Computed values

crystal & case & method & remark & harmonic frequency [cm⁻¹] & ω_harm (D in place of H) [cm⁻¹] \\
\hline
α-cristobalite SiO2(101) with a single-silanol density of 4.9 nm⁻² & band of the antisymmetric Mo-N stretch of N bonded to two C and Mo (mixed with the symmetric N-C stretch of CH3 bonded to N; rock of CH3 bonded to N; one mode per cell) at the reacting site after the step O-Mo(NMe2)3* → O-MoH(NMe2)2* + MeN=CH2 (earlier: Mo(NMe2)4 binds at O-H and loses NMe2 as HNMe2), 1.6 nm² surface cell & r²SCAN+rVV10 & such values missed their lab check in r2SCAN+rVV10; the product may have lower forms & 595 & 541 \\